Computed values

When SiH(NMe2)3 adsorbed on α-cristobalite SiO2(101) with 4.9 Si-CH3 per nm² (coverage 0.61 per nm², intact) is calculated with r2SCAN+rVV10, the net QTAIM charge of the adsorbate is 0.02 e and the vacuum level shift upon adsorption is -0.16 eV.